First-principles data

| Crystal | Space group | Case | Method | Cell volume per atom [A^3/atom] |
|---|---|---|---|---|
| stannite Cu2CdSnS4 | I-42m | -1.2% biaxial strain in the (001) plane | DFT (r2SCAN) | 21.0 |